Calculations on CsNO<sub>3</sub> (No. 59) with DSH yield a computed smallest direct gap of 8.755 eV.
With r2SCAN, we obtain for Au<sub>3</sub>Lu<sub>2</sub>Ca (No. 123) a basal-plane ρ<sub>e</sub>-ph at 300 K of 14.10 micro-ohm cm, an e-ph resistivity at 300 K (I ∥ c) of 26.03 micro-ohm cm, an EPC constant λ of 0.374 and an electron mean free path (EMFP) at 300 K of 7.917 nm.